Calculated properties

Im-3m Li(110) on Im-3m Mo(110), fit 2
functional: r²SCAN+rVV10
work of separation per unit area: 2.16 J/m2
shortest film–substrate distance: 2.69 Å
CPD: -1.42 eV